DFT results

* θ-Al₂O₃, (001) face, 10.9 Å thick film: MACE-MPA-0 (machine-learned potential) surface energy σ 1.35 J/m²; vs measured: Al2O3 (phase not stated): mean surface energy 0.905 J/m² (face)
* tetragonal Na₂TlPS₄ [I4̄2m], (100) face, 10.6 Å thick film: SOGGA (remark: doubtful: it includes the strain energy of another functional's geometry) surface energy σ 0.27 J/m²